DFT results

* tetragonal InGaAl2N4 (P-42m, No. 111), (001) plane strained biaxially by +2%: r2SCAN lattice constant a 4.649 Å, lattice constant c 4.450 Å, density 5.084 g/cm³, mean distance to the nearest neighbour 1.956 Å, shortest distance from In to its first shell of neighbours 2.126 Å, longest distance from In to its first shell of neighbours 2.126 Å
* trigonal Zr2SSeTe2 (P3m1, No. 156), uniaxial strain ∥ [11-20]: -0.5%: rev-vdW-DF2 volume 27.3 Å³/atom
* tetragonal AgCu2Sn (P4mm, No. 99): r2SCAN-L density of states within about 0.2 eV of the Fermi level 0.277 states/eV per atom, mean Fermi velocity 9.207 10⁵ m/s
* LaCu2Zn2 (I4/mmm), +2% biaxial strain in the (110) plane: PBEsol volume 17.7 Å³/atom
* rhombohedral NiPtBr6 (R-3, No. 148): SOGGA (remark: not the ground state) formation energy -0.39 eV/atom
* Ta2W2CN3 (Pm): LAK density of states within about 0.2 eV of the Fermi level 0.240 states/eV per atom
* tetragonal InAl2N3 (I-4m2, No. 119), pressure: 5 GPa: PET-OMat-S (machine-learned potential) volume 11.9 Å³/atom
* CaSn2 (P-3m1): PBEsol volume 29.3 Å³/atom
* monoclinic Ca2AlF8 (C2/m, No. 12): PBEsol density of states within about 0.4 eV of the Fermi level 1.066 states/eV per atom, shear modulus (Hill average) 26.93 GPa, Young's modulus (Hill average) 71.88 GPa, Poisson's ratio (Hill average) 0.335, longitudinal speed of sound in a polycrystal 5.909 km/s, transverse speed of sound in a polycrystal 2.945 km/s
* rhombohedral LuInSe2 (R3m, No. 160): PBEsol volume 26.3 Å³/atom
* MoSnS2Se2 (Pm): rev-vdW-DF2 (remark: without LO-TO splitting) highest zone-center phonon frequency 373 cm-1
* tetragonal Ag4SSe (P4mm, No. 99): r2SCAN+D3(BJ) hole mass (harmonic mean over directions) 0.368 m_e
* CePdAs (P63/mmc): PBEsol formation energy -1.09 eV/atom
* D03 triiron silicide, uniaxial strain ∥ [001]: -2.4%: HISS theoretical band gap 0.00 eV; vs observed: unstrained Fe3Si (Fm-3m): band gap 0 eV (metallic, no gap)
* monoclinic MgZnCd2S2Se2 (Pm, No. 6): PBEsol hole mass (harmonic mean over directions) 0.309 m_e, shear modulus (Hill average) 18.93 GPa, Young's modulus (Hill average) 51.18 GPa, highest zone-centre vibration of the computed cell 343.1 cm⁻¹, energy of mixing from MgCd3S2Se2 and MgZn3S2Se2 in the Pm structure 12.74 meV/atom, Poisson's ratio (Hill average) 0.352
* MgZnCdHgSe4 (I-4): LDA volume 25.8 Å³/atom